Calculated properties

formula & system & method & peak retarding force on the recoiling magnesium atom [eV/Å] & outward z-displacement of Mg at max. force [angstrom] & ejection angle from the surface normal as the Mg clears the surface [°] & surface-parallel component of the Mg kinetic energy at escape [eV] & kinetic energy of the substrate when Mg clears the surface [eV] & Δr_max of the slab atoms as the ejected Mg comes clear [angstrom] \\
\hline
MgO(100) with each replaced O exchanged for 2 Cl, 5.7 per nm², starting from the bare surface & recoil ejection of Mg from the surface, 11.52 eV Mg recoil perpendicular to and away from the surface, site 1.42 Å below the outermost atom, 6 Mg–Cl surface bonds, cell area 1.41 nm², 0 K, one run & r²SCAN molecular dynamics & 3.59 & 2.76 & 13 & 0.04 & 1.02 & 1.32 \\